DFT results

DFT-LDA run on WZrS2Se2 [P3m1] finished: average DOS within approximately ±0.2 eV of the Fermi level = 0.280 states/eV per atom
DFT (PBEsol) run on Ga3Al2P2Sb3 [R3m, rhombohedral] (remark: doubtful: the gap is so narrow that the bands may be crossed or inverted) finished: calculated minimum direct band gap = 0.119 eV
r2SCAN+SOC run on Mg2RhIn3 [R-3m, rhombohedral] finished: average DOS within approximately ±0.4 eV of the Fermi level = 0.351 states/eV per atom
HSE06 hybrid DFT run on TaMoCoPt [P-1, triclinic] finished: calculated E_g = 0.00 eV
PBEsol on HSE06 bands+SOC run on AlSe [R3m, rhombohedral] finished: directionally averaged electron mobility at room temperature = 126.6 cm²/(V s), basal-plane electron mobility at room temperature = 133.4 cm²/(V s), mobility of electrons parallel to the c axis at room temperature = 113.0 cm²/(V s), 300 K hole mobility μ_p, avg. over crystal directions = 55.29 cm²/(V s), μ_h (⊥ c, 300 K) = 13.29 cm²/(V s), μ_h along c at room temperature = 139.3 cm²/(V s)
r2SCAN+D3(BJ) run on BeLiVO4 [I-4] (remark: without LO-TO splitting) finished: maximum zone-center phonon frequency (no LO-TO splitting) = 893 cm^-1
HSE06+D3 run on Hf2SnSe6 [P-3m1], +1% biaxial strain in the (0001) plane finished: length of lattice vector a = 3.801 Å, unit-cell edge length c = 18.95 Å, ρ_calc = 6.649 g cm⁻³, average nearest-neighbor distance = 2.681 Å, min. Hf–1NN distance = 2.673 Å, maximum first-shell Hf–neighbour separation r_max = 2.674 Å
DFT (PBEsol) run on Hf2NbGa [P4/mmm, tetragonal] (remark: without LO-TO splitting) finished: maximum zone-center phonon frequency (no LO-TO splitting) = 184 cm^-1